Calculated properties

crystal; case; functional; remark; result
amorphous In-Zn oxide (In:Zn = 1:3); "Zn atom (bonded to 4 O; 2.67 Å from the defect) at an O vacancy with one H 3.2 Å away (charge -1; as H on metal; the missing O was bonded to 4 Zn; the metals nearest to the vacant site are Zn at 1.5 Å, Zn at 1.6 Å, Zn at 2.0 Å, Zn at 2.7 Å and Zn at 3.2 Å)"; r²SCAN; "such values missed their lab check; a learned potential made the glass; it may ionize in a larger cell; metals trap two of the electrons, and in HSE06 such forms are almost never as stable as charge +1"; "nuclear quadrupole coupling constant C_Q of ⁶⁷Zn 30.0 MHz; quadrupolar asymmetry 0.68"
amorphous indium zinc oxide with an atomic In:Zn ratio of 1:2; "Zn atom (bonded to 4 O; 2.64 Å from the defect) at interstitial H (charge +1; as a hydroxyl; nearest metals Zn at 2.4 Å, Zn at 2.4 Å, Zn at 2.5 Å, Zn at 2.6 Å and In at 2.8 Å)"; r²SCAN; "such values missed their lab check; a learned potential made the glass"; "nuclear quadrupole coupling constant C_Q of ⁶⁷Zn -6.3 MHz; quadrupolar asymmetry 0.78"
amorphous gallium zinc oxide with an atomic Ga:Zn ratio of 1:1; "Zn atom (bonded to 4 O; 3.85 Å from the defect) at interstitial H (charge -1; as a hydroxyl; nearest metals Zn at 2.4 Å, Ga at 2.4 Å, Zn at 2.4 Å, Zn at 2.6 Å and Ga at 3.2 Å)"; HSE06 on r2SCAN geometries; "such values missed their lab check; a learned potential made the glass; metals trap two of the electrons; includes a lasting rearrangement of the glass; the sign means little, as η is near 1"; nuclear quadrupole coupling constant C_Q of ⁶⁷Zn -21.4 MHz
amorphous oxide with a metal composition of In:Ga:Zn = 2:1:3; Zn atom (bonded to 4 O at 1.91 to 2.17 Å), defect-free, quenched sample 5; LAK on r2SCAN geometries; "such values missed their lab check; a learned potential made the glass"; nuclear quadrupole coupling constant C_Q of ⁶⁷Zn -28.0 MHz
amorphous form of InGaZnO₄; "Zn atom (bonded to 4 O; 3.75 Å from the defect) at an O vacancy holding one H (charge -1; as H on metal; the missing O was bonded to 2 Ga and 1 Zn; nearest metals Ga at 1.5 Å, Ga at 1.5 Å, Zn at 2.0 Å, Zn at 3.8 Å and In at 3.8 Å)"; HSE06 on r2SCAN geometries; "such values missed their lab check; a learned potential made the glass; metals trap two of the electrons, and in HSE06 such forms are almost never as stable as charge +1"; nuclear quadrupole coupling constant C_Q of ⁶⁷Zn 26.6 MHz
amorphous gallium zinc oxide with an atomic Ga:Zn ratio of 1:2; "Zn atom (bonded to 4 O; 3.76 Å from the defect) at an O vacancy (charge +2; the missing O was bonded to 1 Ga and 3 Zn; nearest metals Zn at 2.1 Å, Zn at 2.3 Å, Zn at 2.5 Å, Ga at 3.1 Å and Zn at 3.3 Å)"; LAK on r2SCAN geometries; "such values missed their lab check; a learned potential made the glass; includes a lasting rearrangement of the glass"; nuclear quadrupole coupling constant C_Q of ⁶⁷Zn -11.6 MHz
amorphous Ga-Zn oxide (Ga:Zn = 1:5); "Zn atom (bonded to 4 O; 3.87 Å from the defect) at interstitial H (charge -1; as a hydroxyl; nearest metals Zn at 2.3 Å, Zn at 2.3 Å, Zn at 2.4 Å, Zn at 2.4 Å and Zn at 2.5 Å)"; HSE06 on r2SCAN geometries; "such values missed their lab check; a learned potential made the glass; it may ionize in a larger cell; metals trap two of the electrons, and in HSE06 such forms are almost never as stable as charge +1; includes a lasting rearrangement of the glass"; nuclear quadrupole coupling constant C_Q of ⁶⁷Zn 30.8 MHz
amorphous In-Ga-Zn oxide (In:Ga:Zn = 3:2:1); "Zn atom (neighbours O at 1.85, 1.92 and 1.94 Å; nearest metal Ga at 2.90 Å; 2.46 Å from the defect) at an O vacancy (charge +2; the missing O was bonded to 3 In and 1 Zn; nearest metals In at 2.3 Å, In at 2.3 Å, Zn at 2.5 Å, In at 2.5 Å and Ga at 3.4 Å)"; HSE06 on r2SCAN geometries; "such values missed their lab check; a learned potential made the glass; includes a lasting rearrangement of the glass"; "nuclear quadrupole coupling constant C_Q of ⁶⁷Zn 48.4 MHz; quadrupolar asymmetry 0.39"
amorphous In-Ga-Zn oxide (In:Ga:Zn = 1:3:6); "Zn atom (bonded to 5 O; 3.21 Å from the defect) at an O vacancy (charge 0; the missing O was bonded to 1 Ga and 3 Zn; nearest metals Zn at 1.5 Å, Ga at 2.2 Å, Zn at 2.4 Å, Zn at 2.6 Å and Ga at 3.1 Å)"; LAK on r2SCAN geometries; "such values missed their lab check; a learned potential made the glass; it may ionize in a larger cell"; nuclear quadrupole coupling constant C_Q of ⁶⁷Zn 13.9 MHz
amorphous Ga-Zn oxide (Ga:Zn = 2:1); Zn atom (bonded to 4 O at 1.94 to 2.01 Å), defect-free, quenched sample 4; LAK on r2SCAN geometries; "such values missed their lab check; a learned potential made the glass"; nuclear quadrupole coupling constant C_Q of ⁶⁷Zn 9.1 MHz
amorphous Ga-Zn oxide (Ga:Zn = 5:1); "Zn atom (bonded to 4 O; 3.89 Å from the defect) at an O vacancy (charge 0; the missing O was bonded to 3 Ga; nearest metals Ga at 1.5 Å, Ga at 1.5 Å, Ga at 2.4 Å, Ga at 2.9 Å and Ga at 3.3 Å)"; LAK on r2SCAN geometries; "such values missed their lab check; a learned potential made the glass"; nuclear quadrupole coupling constant C_Q of ⁶⁷Zn 17.4 MHz
amorphous indium zinc oxide with an atomic In:Zn ratio of 1:5; "Zn atom (neighbours O at 1.88, 2.03 and 2.20 Å; H at 1.56 Å; nearest metal Zn at 2.59 Å; 1.56 Å from the defect) at an O vacancy holding one H (charge -1; as H on metal; the missing O was bonded to 1 In and 3 Zn; nearest metals Zn at 1.6 Å, Zn at 1.9 Å, In at 2.1 Å, Zn at 2.5 Å and Zn at 3.1 Å)"; HSE06 on r2SCAN geometries; "such values missed their lab check; a learned potential made the glass; it may ionize in a larger cell; metals trap two of the electrons, and in HSE06 such forms are almost never as stable as charge +1; the sign means little, as η is near 1"; "nuclear quadrupole coupling constant C_Q of ⁶⁷Zn -37.4 MHz; quadrupolar asymmetry 0.97"
amorphous oxide with a metal composition of In:Ga:Zn = 2:1:2; "Zn atom (bonded to 4 O; 2.28 Å from the defect) at interstitial H (charge +1; as a hydroxyl; nearest metals Zn at 2.3 Å, Ga at 2.5 Å, Zn at 2.5 Å, In at 2.7 Å and Ga at 2.9 Å)"; HSE06 on r2SCAN geometries; "such values missed their lab check; a learned potential made the glass"; nuclear quadrupole coupling constant C_Q of ⁶⁷Zn 25.2 MHz
amorphous In-Ga-Zn oxide (In:Ga:Zn = 1:4:1); "Zn atom (bonded to 4 O; to 5 O without the defect; 2.42 Å from the defect) at an O vacancy (charge +2; the missing O was bonded to 2 Ga and 2 Zn; nearest metals Ga at 2.0 Å, Zn at 2.4 Å, Ga at 2.8 Å, Zn at 2.9 Å and Zn at 3.3 Å)"; HSE06 on r2SCAN geometries; "such values missed their lab check; a learned potential made the glass"; nuclear quadrupole coupling constant C_Q of ⁶⁷Zn -18.1 MHz
amorphous In-Zn oxide (In:Zn = 2:1); "Zn atom (bonded to 4 O; to 5 O without the defect; 2.41 Å from the defect) at an O vacancy (charge +2; the missing O was bonded to 3 In and 1 Zn; nearest metals In at 2.0 Å, Zn at 2.4 Å, In at 2.5 Å, In at 2.6 Å and Zn at 3.2 Å)"; r²SCAN; "such values missed their lab check; a learned potential made the glass"; "nuclear quadrupole coupling constant C_Q of ⁶⁷Zn -21.1 MHz; quadrupolar asymmetry 0.87"
amorphous In-Ga-Zn oxide (In:Ga:Zn = 5:1:6); "Zn atom (bonded to 4 O; 3.83 Å from the defect) at interstitial H (charge +1; as a hydroxyl; nearest metals Zn at 2.4 Å, Ga at 2.6 Å, Zn at 2.6 Å, Zn at 2.7 Å and In at 2.8 Å)"; HSE06 on r2SCAN geometries; "such values missed their lab check; a learned potential made the glass"; nuclear quadrupole coupling constant C_Q of ⁶⁷Zn 10.2 MHz
amorphous oxide with a metal composition of In:Ga:Zn = 1:1:4; "Zn atom (bonded to 5 O; 3.68 Å from the defect) at an O vacancy holding two H (charge +2; as one H on metal and a hydroxyl; the missing O was bonded to 1 In, 1 Ga and 2 Zn; nearest metals Ga at 1.9 Å, Zn at 2.0 Å, In at 2.6 Å, Ga at 3.3 Å and Zn at 3.5 Å)"; LAK on r2SCAN geometries; "such values missed their lab check; a learned potential made the glass; the structure isn't a minimum in HSE06"; nuclear quadrupole coupling constant C_Q of ⁶⁷Zn 14.9 MHz
amorphous oxide with a metal composition of In:Ga:Zn = 1:1:2; "Zn atom (bonded to 4 O; 3.42 Å from the defect) at interstitial H (charge -1; as H on metal; nearest metals Zn at 1.7 Å, Ga at 1.7 Å, Zn at 2.6 Å, Ga at 3.2 Å and In at 3.3 Å)"; r²SCAN; "such values missed their lab check; a learned potential made the glass; usually not the lowest form at this charge; includes a lasting rearrangement of the glass"; "nuclear quadrupole coupling constant C_Q of ⁶⁷Zn -18.3 MHz; quadrupolar asymmetry 0.59"
amorphous oxide with a metal composition of In:Ga:Zn = 5:1:3; "Zn atom (bonded to 4 O; 2.34 Å from the defect) at interstitial H (charge -1; as a hydroxyl; nearest metals Zn at 2.3 Å, Zn at 2.4 Å, In at 2.5 Å, Zn at 2.7 Å and Ga at 2.8 Å)"; r²SCAN; "such values missed their lab check; a learned potential made the glass; the structure isn't a minimum in HSE06; it may ionize in a larger cell; metals trap two of the electrons, and in HSE06 such forms are almost never as stable as charge +1; includes a lasting rearrangement of the glass"; "nuclear quadrupole coupling constant C_Q of ⁶⁷Zn 20.6 MHz; quadrupolar asymmetry 0.73"